First-principles data

DFT-r2SCAN gives Ti2IrRh5 [I4/mmm] a volume of 14 Å³ per atom.